formula & symmetry & system & theory & remark & ⁶⁹Ga principal hyperfine coupling constant (smallest in magnitude) [MHz] & middle principal value of A(⁶⁹Ga) by magnitude [MHz] & principal value of A(⁶⁹Ga) with the greatest magnitude [MHz] \\
\hline
wurtzite GaN & P63mc & K on Ga's site, charge +1, spin 3/2, about Cs symmetry, nucleus: Ga with 4 N at 1.92 to 1.96 Å, 1.96 Å from the atom with the most spin, mean of 2 alike & HSE06 & a state with opposed spins is lower; the ground state is unsure; the isotropic part lacks core polarization & -25.8 & -27.5 & -29.1 \\
zinc blende AsGa & - & Ga$_\text{As}$-Ga$_\text{As}$ complex, charge -1, spin 1/2, about C1 symmetry, nucleus: Ga with 4 As at 2.44 to 2.46 Å, 6.13 Å from the atom with the most spin & HSE06 & sensitive to the k-mesh; the isotropic part lacks core polarization & 37.8 & 38.9 & 68.4 \\
monoclinic Ga$_2$O$_3$ & - & Li$_\text{Ga}$-Ti$_\text{Ga}$ complex, charge 0, spin 1/2, on the Ga site with 4 O at a mean 1.84 Å and the Ga site with 6 O at a mean 2.00 Å, about C1 symmetry, nucleus: Ga with 4 O at 1.82 to 1.89 Å, 1.89 Å from the atom with the most spin & HSE06 & the isotropic part lacks core polarization & -79.1 & -82.0 & -84.2 \\
zinc blende GaP & #216 & N$_\text{P}$-V$_\text{Ga}$ complex, charge -1, spin 1, about C3v symmetry, nucleus: Ga with 4 P at 2.34 to 2.37 Å, 2.34 Å from the atom with the most spin, mean of 3 alike & HSE06 & the isotropic part lacks core polarization & -21.5 & -23.5 & -24.7 \\